Calculated properties

Within r2SCAN+rVV10, 1L PtS2 contacted by Co(0001) is found to have a rigid work of separation of 1.64 J/m2, an equilibrium interlayer distance deq of 2.07 Å, a contact work function of 5.18 eV and a vacuum level shift on adding the 2D layer of 0.137 eV. Within r2SCAN+rVV10 with HSE06 band edges, Fm-3m Cu(111) on R-3m Ba3Nb2O8(0001) (remark: this method failed a lab check: a barrier's change between two metals on one substrate) is found to have a Schottky barrier Φn of 3.37 eV and a Schottky barrier Φp of 2.82 eV. Within DFT-r2SCAN, the (100) surface of Er2MgGa2 in P4/mbm is found to have an E_vac − EF of 3.74 eV. AlBa/a-Al2O3 was studied in DFT-r2SCAN (remark: a learned potential made the glass), where its vacuum work function of the electrode cleaved from the insulator equals 2.28 eV and its unrelaxed work of adhesion equals 1.75 J/m2.